Simulation summary

Q: What does LDA give for MoSnS4 (P3m1) (on the lattice of SnMoSe4)?
A: The calculated band gap is 0.00 eV.

Task: estimate the r2SCAN+rVV10 result for Co3Ti3Ge2Si (P-6).
Answer: calculated band gap 0.00 eV

Task: estimate the PBE result for Hf3Sr2BaO9 (P-3m1).
Answer: calculated band gap 3.73 eV

Task: estimate the PBE result for AlGaInSb3 (Imm2).
Answer: calculated band gap 0.28 eV

Task: estimate the PBEsol+D3 result for AsSbSeTe2 (Imm2).
Answer: calculated band gap 0.00 eV

Q: What does LDA give for ScAuO2 (R-3m)?
A: The calculated band gap is 1.66 eV.

Q: What does PBEsol give for TaH2 (Fm-3m)?
A: The calculated band gap is 0.00 eV.

Q: What does PBEsol+SOC give for In2GaAlAs4 (P-4m2)?
A: The calculated band gap is 0.00 eV.

Task: estimate the PBEsol0 result for SrZrO3 (Imma).
Answer: calculated band gap 5.78 eV

Task: estimate the rVV10 result for GeBi2SeTe3 (Imm2) (remark: doubtful: the gap is so narrow that the bands may be crossed or inverted).
Answer: calculated band gap 0.08 eV

Q: What does PBE+D3(BJ) give for AlInPAs (Pmm2) (at 1 GPa)?
A: The calculated band gap is 1.14 eV.

Task: estimate the HSE06 result for Pb2SbAsTe5 (P3m1).
Answer: calculated band gap 0.49 eV

Q: What does HSE06@PBE give for HfZr3O8 (Pmm2)?
A: The calculated band gap is 6.18 eV.

Task: estimate the PBEsol result for K5NBr2 (P4/mmm) (at 2 GPa).
Answer: calculated band gap 0.00 eV

Q: What does optB88-vdW give for BN (P-6m2)?
A: The calculated band gap is 0.00 eV.
When BN (hexagonal, P63/mmc) is measured, the band gap is 5.9 eV.

Q: What does HSE03 give for ZrSe2 (P21/c)?
A: The calculated band gap is 0.82 eV.
Experiment gives ZrSe2 (1T, P-3m1) a band gap of 1.1 eV.